Simulation summary

formula  space group  theory  remark  magnetic moment per atom [μB per atom]
CuAlGe2As4  I-4  DFT-HSE06  -  0.00
ZrNbAs  I4/mmm  r2SCAN+rVV10  -  0.00
NiCu4Zn  Cmmm  DFT-r2SCAN  -  0.00
NaCaCu2Sb2  P-3m1  DFT-r2SCAN  -  0.00
KC2O3F3  P1  DFT-r2SCAN  -  0.00
Dy2CoAs2  P6_3/mmc  DFT-r2SCAN  4f moments left out  0.00
MgGa2GeN4  I-42m  DFT-HSE06  -  0.00
Ba3CaMoO7  P2_1  DFT-r2SCAN  -  0.00